Formula & Symmetry & System & Functional & Lowest zone-center optical phonon frequency (negative if imaginary) [cm⁻¹] \\
\hline
orthorhombic NaCdSb & Pnma & +1.6% biaxial strain in the (001) plane & MACE-MPA-0 (machine-learned potential) & 36.52 \\
orthorhombic BaSrAl₈ & Cmmm & -0.8% uniaxial strain along [100] & SevenNet-0 (machine-learned potential) & 37.60 \\